Calculated properties

Q: What does PBEsol give for the (101) surface of tetragonal BaFe2As2 in I4/mmm (7.5 Å film)?
A: The γ$_{surf}$ is 1.06 J/m^2.

Q: What does EAM (force field) give for tetragonal Mo3 Ta1 Ti2 (110) in P4mm (8.9 Å film)?
A: The γ$_{surf}$ is 1.86 J/m^2.

Task: estimate the HSE06 result for the (100) surface of Au8InSn2 in C2/m (22.1 Å film) (remark: doubtful: it includes the strain energy of another functional's geometry).
Answer: γ$_{surf}$ 0.51 J/m^2

Q: What does r²SCAN+D3(BJ)-ATM give for cubic Mg1 Sn1 Sr2 (110) in Fm$\bar{3}$m (17.0 Å film)?
A: The γ$_{surf}$ is 0.61 J/m^2.

Task: estimate the MACE-MPA-0 (machine-learned potential) result for tetragonal Pd3 Ti1 (100) in I4/mmm (9.7 Å film).
Answer: γ$_{surf}$ 1.75 J/m^2

Q: What does HSE06 give for the (101) surface of Ti2VGe2 in P4/mbm (9.3 Å film) (remark: doubtful: it includes the strain energy of another functional's geometry)?
A: The γ$_{surf}$ is 2.23 J/m^2.

Task: estimate the PET-OMat-S (machine-learned potential) result for monoclinic Ge4 Ni3 (001) in C2/m (14.0 Å film).
Answer: γ$_{surf}$ 1.09 J/m^2

Task: estimate the HSE06 result for the (100) surface of Zr2Sn in Pnma (11.8 Å film) (remark: doubtful: it includes the strain energy of another functional's geometry).
Answer: γ$_{surf}$ 1.75 J/m^2

Q: What does PET-OMAD-S (machine-learned potential) give for orthorhombic Ag1 Al3 (010) in Pmmn (8.0 Å film)?
A: The γ$_{surf}$ is 1.10 J/m^2.

Q: What does r²SCAN give for monoclinic Ga1 I2 (100) in C2 (16.5 Å film)?
A: The γ$_{surf}$ is 0.06 J/m^2.

Q: What does HSE12s give for monoclinic Al2 O3 (001) in P2$_1$/c (10.1 Å film) (remark: doubtful: it includes the strain energy of another functional's geometry)?
A: The γ$_{surf}$ is 1.42 J/m^2.
In the lab, Al2 O3 (phase not stated) shows a mean surface energy of 0.9 J/m².

Task: estimate the HSE06 result for tetragonal Ag3 Ba1 Sn1 (100) in I4mm (9.9 Å film) (remark: doubtful: it includes the strain energy of another functional's geometry).
Answer: γ$_{surf}$ 0.69 J/m^2